bare Ru(0001) versus amorphous SiO2 with 4.1 OH per nm², initial uptake of RuO4 after the inhibitor butylamine (100 Pa; a layer with a one-molecule gap in each cell wherever it stays), precursor at 10 Pa / transition-state theory on rev-vdW-DF2//r2SCAN+rVV10 (no better than guessing on published processes) (remark: this method missed its lab check on sticking probabilities; first steps on ideal surfaces, not a film's selectivity; one patch of a glass that a learned potential made; the limits are for a further step that takes 1 s or no time; the slab has a lower form; this approach missed its lab check on selectivity; uptake on Ru(0001) may be too high) / log10 uptake-rate ratio, Ru(0001) over SiO$_{2}$, at 150 °C (lower bound) 12.2 / log10 uptake-rate ratio, Ru(0001) over SiO$_{2}$, at 250 °C (lower bound) 10.7 / log10 uptake-rate ratio, Ru(0001) over SiO$_{2}$, at 350 °C (lower bound) 9.6 / upper limit of log10 of the uptake rate on Ru(0001) over that on SiO$_{2}$ at 150 °C 24.7 / upper limit of log10 of the uptake rate on Ru(0001) over that on SiO$_{2}$ at 250 °C 23.1 / upper limit of log10 of the uptake rate on Ru(0001) over that on SiO$_{2}$ at 350 °C 21.9